Task: estimate the r2SCAN+rVV10 result for orthorhombic Pca2₁ HfO2 (coherent with the (111) plane of the polar phase at 0% biaxial strain, in its own most stable orientation).
Answer: ECN of Hf 6.8, mean bond distance of Hf to its bonded neighbours 2.132 Å, ECN of O 3.4 and mean bond distance of O to its bonded neighbours 2.131 Å

Q: What does r2SCAN+rVV10 give for antipolar orthorhombic (Pbca) Hf0.5Zr0.5O2 (clamped to the polar phase's (001) plane at -1% biaxial strain, in its own lowest orientation, one quasi-random Hf16Zr16O64 cell)?
A: The ECN of Hf is 6.9, the mean bond distance of Hf to its bonded neighbours is 2.130 Å, the ECN of Zr is 6.8, the mean bond distance of Zr to its bonded neighbours is 2.142 Å, the ECN of O is 3.5 and the mean bond distance of O to its bonded neighbours is 2.134 Å.